Crystal; Space group; Functional; Orientationally averaged effective hole mass (harmonic average) [m_0]
potassium cesium magnesium arsenide KCsMg2As2; P4mm; r2SCAN; 0.654